Calculated properties

With r2SCAN, we obtain for Y on Mg's site in MgZn3Se4 (space group P-43m) (an ordered alloy) a Bader charge of the Y atom (defect charge +1) of 1.95 e.